| Compound | Symmetry | Functional | Real dielectric function ε_1(633 nm) | Optical dielectric constant (imaginary part, 633 nm) |
|---|---|---|---|---|
| Ti3PtC | No. 167 | r2SCAN | 8.7 | 14 |
| BaPtIn3 | No. 107 | r2SCAN | -11 | 13 |